Task: estimate the DFT (PBE) result for GaAlCo2Ag2O6 [Pmm2] (ε_biax = +2.4% in the (001) plane, all other strains zero) (remark: not the ground state).
Answer: calculated band gap 0.00 eV